With MACE-MPA-0 (machine-learned potential), we obtain for rhodium silver silicide (Rh2AgSi) [P4/mmm] a lowest ω_opt(Γ) (< 0 if imaginary) of 84.75 1/cm.
With r²SCAN-L, we obtain for neutral O at an interstitial site in CMo6N3Ti2 [C2] (simulation box of 36 atoms) a density of electronic states g(E) within roughly 0.4 eV on either side of the Fermi level of 0.483 states/eV per atom.
Calculations on the (010) surface plane of VMo intermetallic [Pmmn] (thickness t = 13.0 Å) with DFT (r2SCAN) yield a surface energy per unit area of 2.91 J/m².
With DFT (LDA), we obtain for Pb substituting for Ti (6-fold site) in Ti3AlC2 [P63/mmc] (1 in 24) (remark: doubtful: it includes the strain energy of another functional's geometry) a substitution energy E_sub of 8.64 eV.
Calculations on the (10-10) surface plane of tantalum molybdenum arsenide (TaMoAs2) [P-3m1] (thickness t = 8.6 Å) with hybrid DFT (HSE06) yield a calculated bandgap of 0.00 eV.
Calculations on the (110) surface plane of Sc2RuCo intermetallic [P4/mmm] (thickness t = 6.6 Å) with DFT (r2SCAN) yield a mean distance to the closest neighbouring atom of 2.664 Å, a geometric slab thickness excluding atomic radii of 4.444 Å and a closest atom–atom distance of 2.566 Å.
Calculations on a neutral Ga vacancy (site 5 of 7) in As5Ga7P2 [Cm] (simulation box of 28 atoms) with hybrid DFT (HSE06) yield a calculated maximum gap around the Fermi energy of 1.252 eV and a calculated electronic gap between occupied and empty levels of 0.000 eV.
Calculations on a sheet of AlAsSSi with HSE12s (remark: doubtful) yield an ionization potential (IP) of 6.35 eV.
Calculations on BaCd intermetallic [Pmma] with DFT-PBEsol yield a unit-cell parameter a of 5.867 Å, a b-axis length of 4.148 Å, a lattice constant c of 5.867 Å, a density of 5.809 g/cm^3, a mean distance to the closest neighbouring atom of 3.592 Å and an average distance between Cd and its 8 nearest neighbours of 3.593 Å.
With HSE06+D3, we obtain for a sheet of Cl2GeY2 [P-3m1] (N = 2 layers) an electron affinity (EA) of 3.95 eV.
Calculations on the (110) surface plane of barium palladium zinc antimonide (BaPdZnSb2) [P4/nmm] (thickness t = 7.1 Å) with DFT (r2SCAN) yield a density of electronic states g(E) within roughly 0.2 eV on either side of the Fermi level of 0.439 states/eV per atom.
Calculations on ordered BaMg0.25Zn0.75Ge [Imm2] with r²SCAN+D3(BJ)-ATM yield a density of electronic states g(E) within roughly 0.4 eV on either side of the Fermi level of 0.251 states/eV per atom.